DFT results

MnNi2Zn in Pmmm, +4.5% shear strain between [010] and [100] / PBE / mean nearest-neighbour (NN) spacing: 2.479 Å / minimum distance from Mn to its nearest neighbors: 2.477 Å / longest Mn bond length in the first coordination shell: 3.193 Å
ordered TiSnS₂.₅Se₁.₅ in Pm, no. 6, lattice fixed to that of Zr₂Sn₂S₅Se₃ / r2SCAN+D3(BJ) / mean nearest-neighbour (NN) spacing: 2.529 Å / average distance from the Ti site to its 6 nearest neighbors: 2.528 Å
CuInF₄ in Cmmm, no. 65, shear strain of +3.6% between the [010] and [100] directions / PBE / mean nearest-neighbour (NN) spacing: 2.144 Å / minimum distance from Cu to its nearest neighbors: 2.155 Å / longest Cu bond length in the first coordination shell: 2.396 Å
CuNiO₂ in P2/m, no. 10, lattice fixed to that of MnNiO₂ / PBE / mean nearest-neighbour (NN) spacing: 2.148 Å / average distance from the Cu site to its 6 nearest neighbors: 2.157 Å
AlGa₂Sb₃S₉, nanosheet / PBEsol / mean nearest-neighbour (NN) spacing: 2.498 Å / thickness between the outermost atoms: 6.065 Å / unit-cell edge length a: 6.370 Å / mean first-shell distance at the S site: 2.619 Å
ordered ZnGa₁.₅Al₀.₅O₄ in R3̄m, no. 166, biaxially strained by +1.5% in the (0001) plane, cell otherwise fixed / PBEsol / mean nearest-neighbour (NN) spacing: 1.968 Å / minimum distance from Zn to its nearest neighbors: 1.975 Å / longest Zn bond length in the first coordination shell: 2.001 Å
Ga2PAs in Pmn21, +2% biaxial strain in the (001) plane, other dimensions held / r²SCAN / mean nearest-neighbour (NN) spacing: 2.411 Å / minimum distance from Ga to its nearest neighbors: 2.392 Å / longest Ga bond length in the first coordination shell: 2.484 Å
In2GaAlO6 in P-6m2, +3% biaxial strain in the (11-20) plane, other dimensions held / PBE / mean nearest-neighbour (NN) spacing: 2.026 Å / minimum distance from In to its nearest neighbors: 2.238 Å / longest In bond length in the first coordination shell: 2.271 Å
antimony selenide (Sb₂Se₃), nanosheet, lattice fixed to that of Sb₂S₃ / PBEsol / mean nearest-neighbour (NN) spacing: 2.656 Å / thickness between the outermost atoms: 5.712 Å / mean first-shell distance at the Se site: 2.701 Å
Pt3TeSe5 in P31m, +3% uniaxial strain along [11-20], other dimensions held / rev-vdW-DF2 / mean nearest-neighbour (NN) spacing: 2.570 Å / minimum distance from Se to its nearest neighbors: 2.552 Å / longest Se bond length in the first coordination shell: 2.608 Å
LaPd in Cmcm, no. 63, lattice fixed to that of LaAu / r²SCAN / mean nearest-neighbour (NN) spacing: 3.141 Å / average distance from the Pd site to its 9 nearest neighbors: 3.174 Å
ordered SnGePI₀.₅Br₀.₅, nanosheet, under an in-plane biaxial strain of -1.5% / PBEsol / mean nearest-neighbour (NN) spacing: 2.602 Å / thickness between the outermost atoms: 9.277 Å / minimum distance from P to its nearest neighbors: 2.385 Å / longest P bond length in the first coordination shell: 2.704 Å
ordered Ge₁.₅Si₁.₅N₄ in Cc, no. 9, shear strain of +4.5% between the [010] and [001] directions / PBEsol / mean nearest-neighbour (NN) spacing: 1.769 Å / minimum distance from Si to its nearest neighbors: 1.736 Å / longest Si bond length in the first coordination shell: 1.793 Å
ordered ZrGe₀.₅Si₀.₅O₄ in P4̄m2, no. 115, biaxially strained by +3% in the (100) plane, cell otherwise fixed / PBEsol / mean nearest-neighbour (NN) spacing: 1.761 Å / minimum distance from Ge to its nearest neighbors: 1.773 Å / longest Ge bond length in the first coordination shell: 1.775 Å
Sn5Ge3 in Cm, +3% uniaxial strain along [010], other dimensions held / r²SCAN / mean nearest-neighbour (NN) spacing: 2.661 Å / minimum distance from Sn to its nearest neighbors: 2.662 Å / longest Sn bond length in the first coordination shell: 2.859 Å
Li₆S₂HCl in C2, no. 5 / PBEsol (remark: doubtful) / mean nearest-neighbour (NN) spacing: 2.110 Å
GeSi2O6 in C2, +2% biaxial strain in the (001) plane, other dimensions held / PBEsol / mean nearest-neighbour (NN) spacing: 1.640 Å / minimum distance from Ge to its nearest neighbors: 1.741 Å / longest Ge bond length in the first coordination shell: 1.743 Å
Ti₃Nb₃Al₂C₄ in P3m1, no. 156, biaxially strained by +1.5% in the (0001) plane, cell otherwise fixed / PBEsol / mean nearest-neighbour (NN) spacing: 2.269 Å / minimum distance from Nb to its nearest neighbors: 2.147 Å / longest Nb bond length in the first coordination shell: 2.154 Å
TaMoCN in P3m1, no. 156, shear strain of +1.2% between the [0001] and [11̄00] directions / PBE / mean nearest-neighbour (NN) spacing: 2.192 Å / minimum distance from N to its nearest neighbors: 2.205 Å / longest N bond length in the first coordination shell: 2.277 Å
bismuth disulfide (BiS₂) in C2/m, no. 12, biaxially strained by +2% in the (001) plane, cell otherwise fixed / PBE+D3(BJ) / mean nearest-neighbour (NN) spacing: 2.457 Å / minimum distance from S to its nearest neighbors: 2.061 Å / longest S bond length in the first coordination shell: 2.853 Å
ordered Zr₀.₅Ti₀.₅V₂Si₆ in P2, no. 3, shear strain of +1.5% between the [100] and [010] directions / r²SCAN / mean nearest-neighbour (NN) spacing: 2.493 Å / minimum distance from V to its nearest neighbors: 2.465 Å / longest V bond length in the first coordination shell: 2.770 Å
ordered In₀.₅Ga₀.₅S₀.₂₅Se₀.₇₅, nanosheet, under an in-plane biaxial strain of +2.4% / r²SCAN / mean nearest-neighbour (NN) spacing: 2.541 Å / thickness between the outermost atoms: 5.023 Å / minimum distance from Ga to its nearest neighbors: 2.526 Å / longest Ga bond length in the first coordination shell: 2.627 Å
In₂AlP₂As in Imm2, no. 44, lattice fixed to that of In₂GaP₂As / r²SCAN / mean nearest-neighbour (NN) spacing: 2.444 Å / average distance from the Al site to its 4 nearest neighbors: 2.418 Å
Na₆STeCl₂ in C2, no. 5, lattice fixed to that of Ag₆STeCl₂ / PBE / mean nearest-neighbour (NN) spacing: 2.638 Å / mean first-shell distance at the Na site: 2.960 Å